{"formula": "triclinic Mg12CSe11", "sg": "P1, No. 1", "case": "dopants close together", "xc": "DFT-HSE06", "remark": "doubtful", "theoretical widest band gap in the vicinity of the Fermi level [eV]": 1.768}